Calculated properties

* decomposition of adsorbed Rh(PF3)4 to adsorbed Rh(PF3)3 and adsorbed PF3 on Al/Rh-terminated RhAl(110): rev-vdW-DF2 (remark: the saddle has no imaginary mode on a rigid slab) Rh-P distance in the transition state (breaking bond) 3.00 Å, net Bader charge on the adsorbate in the transition state -0.73 e, zero-point correction to the forward barrier 0.02 eV